monoclinic Ta5W3N6 (C2/m) by PET-OMat-S (machine-learned potential) → average volume per atom 11.6 Å3/atom
monoclinic TaSn2S2Se4 (C2/m), [010], [100] shear strain component = +1.5% by TASK → electronic DOS in a window of about ±0.2 eV centered on the Fermi energy 0.161 states/eV per atom